First-principles data

LDA predicts that Cu2 O4 Sn1 [Fd-3m] has an electronic density of states near the Fermi level (within about 0.4 eV) of 0.862 states/eV per atom and a maximum local spin moment of 0.000 μB.
PBEsol predicts that Fe1 N1 [I4/mmm] has an electronic density of states near the Fermi level (within about 0.4 eV) of 1.131 states/eV per atom and a maximum local spin moment of 1.989 μB.
PBEsol predicts that Ga1 Mo4 Se8 [F-43m] (remark: doubtful) has an electronic density of states near the Fermi level (within about 0.4 eV) of 0.378 states/eV per atom and a spin polarization near the Fermi level of -20.09 %.
r²SCAN+rVV10 gives C8 Hf2 Ta3 V3 [Pm] (+2% equibiaxial strain in (100)) an electronic density of states near the Fermi level (within about 0.4 eV) of 0.459 states/eV per atom.
PBE gives S10 Ta3 V1 [P4mm] an electronic density of states near the Fermi level (within about 0.4 eV) of 0.465 states/eV per atom, a spin polarization near the Fermi level of 23.34 % and a maximum local spin moment of 0.893 μB.
PBEsol gives MgCo6Si4Ge2 [P3m1] (+1% biaxial strain in the (0001) plane) an electronic density of states near the Fermi level (within about 0.4 eV) of 0.505 states/eV per atom, an E(ε) − E(0) of 2.919 meV per atom and an average in-plane stress (tensile positive) of 3.980 GPa.
PW91 predicts that TaNbCo4 [P-3m1] has an electronic density of states near the Fermi level (within about 0.4 eV) of 1.480 states/eV per atom, a spin polarization near the Fermi level of -7.68 % and a maximum local spin moment of 0.680 μB.
vdW-DF-C09 gives Ga7 Pd3 [Im-3m] an electronic density of states near the Fermi level (within about 0.4 eV) of 0.237 states/eV per atom.
r2SCAN gives Ca2Ni6P5 [I4/mmm] (at 4 GPa) an electronic density of states near the Fermi level (within about 0.4 eV) of 0.518 states/eV per atom.
PBE+D3(BJ) predicts that TiSSe [P3m1] (on the lattice of MoSSe) has an electronic density of states near the Fermi level (within about 0.4 eV) of 0.511 states/eV per atom.
PBEsol predicts that CoIn3 [P42/mnm] has an electronic density of states near the Fermi level (within about 0.4 eV) of 0.489 states/eV per atom.
PBEsol predicts that N6 Nb1 Ta5 [R3] has an electronic density of states near the Fermi level (within about 0.4 eV) of 0.257 states/eV per atom.
LDA gives C3 Hf3 N4 Nb4 [Cm] an electronic density of states near the Fermi level (within about 0.4 eV) of 0.332 states/eV per atom.
LDA predicts that C2 Ge1 Si3 [P3m1] (at 6 GPa) (remark: doubtful: the average over energy may be far from the value at the Fermi level itself, and can even change the other way) has an electronic density of states near the Fermi level (within about 0.4 eV) of 0.215 states/eV per atom.
LDA predicts that Mo3 S8 V1 [P-6m2] (-4.5% equibiaxial strain in (0001)) has an electronic density of states near the Fermi level (within about 0.4 eV) of 0.216 states/eV per atom and a maximum local spin moment of 0.000 μB.
LDA predicts that LuCo4B [P6/mmm] (on the lattice of YCo4B) has an electronic density of states near the Fermi level (within about 0.4 eV) of 1.196 states/eV per atom, a spin polarization near the Fermi level of -45.45 % and a maximum local spin moment of 1.445 μB.
PBE+D3(BJ) gives S7 Se1 Sn2 W2 [Cm] an electronic density of states near the Fermi level (within about 0.4 eV) of 0.324 states/eV per atom.
r2SCAN gives N6 Nb5 [P6_3/mcm] (+1.5% equibiaxial strain in (0001)) an electronic density of states near the Fermi level (within about 0.4 eV) of 0.317 states/eV per atom, an E(ε) − E(0) of 8.806 meV per atom and an average in-plane stress (tensile positive) of 8.487 GPa.
PBE gives S4 Se4 Ti1 V3 [P-6m2] an electronic density of states near the Fermi level (within about 0.4 eV) of 0.426 states/eV per atom, a spin polarization near the Fermi level of -4.99 % and a maximum local spin moment of 1.085 μB.
MS2 predicts that C1 N1 Nb2 [Cmmm] (shear strain of +2.25% between the [010] and [001] directions) has an electronic density of states near the Fermi level (within about 0.4 eV) of 0.383 states/eV per atom.
PW91 gives C5 Nb3 W3 [Cm] (+2.4% [100] uniaxial strain, lateral dimensions fixed) an electronic density of states near the Fermi level (within about 0.4 eV) of 0.418 states/eV per atom.
PBE gives L12 NiPt3 [Pm-3m] (-1.2% biaxial strain in the (110) plane) an electronic density of states near the Fermi level (within about 0.4 eV) of 1.433 states/eV per atom and a maximum local spin moment of 0.882 μB.
rev-vdW-DF2 gives Ga8 N5 P3 [P3m1] an electronic density of states near the Fermi level (within about 0.4 eV) of 0.271 states/eV per atom.
PBEsol gives Ce [Cmcm] (remark: doubtful) an electronic density of states near the Fermi level (within about 0.4 eV) of 3.148 states/eV per atom.